DFT results

low-density a-InGaZnO4 (ρ = 5.24 g/cm³), In atom (bonded to 4 O at 2.01 to 2.11 Å), defect-free, quenched sample 4 by LAK on r2SCAN geometries (remark: such values missed their lab check, which had only other elements; a learned potential made the glass; the sign means little, as η is near 1) => quadrupole coupling C_Q of ¹¹⁵In 282 MHz